Within PBE0-D3(BJ)//ωB97X-D3(BJ), the gas-phase ion-pair formation e⁻ + SiF2(NHMe) → SiF(NHMe)⁺ + F⁻ + e⁻ (remark: not checked against measurements) is found to have a thermochemical threshold energy at 0 K of 10.19 eV.

Within harmonic transition-state theory on rev-vdW-DF2, the surface reaction N(CH3)3_ads → CH3N(CH2)CH3_ads + H_ads on single-crystal Ru(0001) (remark: this method missed its lab check on barriers) is found to have a log10 of the forward rate constant in s⁻¹ (200 °C) of 7.4, a log10 of the forward rate constant in s⁻¹ (300 °C) of 8.4, a log10 of the forward rate constant in s⁻¹ (400 °C) of 9.0, a log10 of the backward rate constant in s⁻¹ (300 °C, per site at unit coverages) of 4.0 and a log10 of the reaction probability per collision from the gas (300 °C) of 0.0.

the reaction AlF* → Al* + F* on Ir(111) was studied in optB88-vdW//rev-vdW-DF2 (remark: this method puts whole depositions too far uphill), where its reaction energy (each species adsorbed separately) equals 2.37 eV.

A surface O atom (bonded to H and 3 La; 0.3 Å below the surface's top heavy atom; one of 10 alike) of La2O3(0001) (hexagonal, hydroxylated, 10.0 OH/nm²) was studied in r2SCAN on r2SCAN+rVV10 geometries (remark: one of several forms of this termination; the surface is metastable, as it has a lower form; a little less sure, as it converged slowly), where its Bader charge of O (with the core hole, counting its charge) equals -0.83 e.

Within HSE06 on r2SCAN geometries, an In atom (bonded to 6 O; 3.76 Å from the defect) at an O vacancy holding one H (charge -1; as H on metal; the missing O was bonded to 4 In; nearest metals In at 1.9 Å, In at 2.2 Å, In at 2.3 Å, In at 2.7 Å and Zn at 2.9 Å) in amorphous InZnO_x (In/Zn = 1/2) (remark: such values missed their lab check, which had only other elements; a learned potential made the glass; it may ionize in a larger cell; metals trap two of the electrons, and in HSE06 such forms are almost never as stable as charge +1) is found to have a quadrupole coupling C_Q of ¹¹⁵In of 351 MHz.

Within PBE0-D3(BJ) on r2SCAN+rVV10 geometries, the reaction Si-H + HBr → Si-Br + H2 of one molecule with one Si-H bond in hydrogenated amorphous silicon nitride (SiN:H) with 20% H (modelled as Si44N62H26) (mean over 3 typical bonds) (remark: barely checked against measurements; the glass is a bond-switching model; probably about 0.2 eV too low, to judge by coupled cluster on molecules; many such bonds gave no path) is found to have a transition-state energy (relative to the free gas and the empty glass) of 1.46 eV and an activation barrier (from the molecule's lowest state beside the bond) of 0.80 eV.

an added potassium atom in amorphous SiOₓ at x = 1.5 (midgap Fermi level) was studied in r2SCAN+rVV10 on r2SCAN geometries (remark: not checked against measurements; the glass is a bond-switching model), where its most stable charge state equals 1 e.

Ni adsorbed on free-standing monolayer 1T-HfS2 was studied in rev-vdW-DF2 (remark: not checked against measurements), where its formation energy when neutral (from fcc Ni) equals 0.43 eV.